Simulation summary

We ran HSE06-D3(BJ)//r2SCAN+rVV10 on the reaction O-H* + hexyne → O-(hexyne·H)* (hexyne = 3-hexyne) on Co native oxide surface model: wurtzite CoO(0001), 5.7 OH/nm², all bridging (1.40 nm² supercell) (remark: r2SCAN+rVV10 missed its lab check on barriers; a lower path may exist) and found that its activation barrier (from the adsorbed state) is 2.30 eV and its transition-state energy (relative to the separated reactants) is 1.60 eV.